First-principles data

crystal & system & method & remark & Bader charge of the Ni atom [e] & total Bader charge of the ligands [e] & outward displacement of the Ni atom [Å] & length of the Ni atom's shortest bond to the surface [Å] & number of the Ni atom's remaining bonds to the surface \\
\hline
NiCl$_2$(10-14) plus one NiCl$_2$ unit & added Ni atom (originally bonded to 4 Cl) carrying 1 PMe3, periodic surface cell, 1.44 nm² in area & r²SCAN+rVV10 & another spin state is close in energy & 0.91 & 0.37 & 0.76 & 2.21 & 3 \\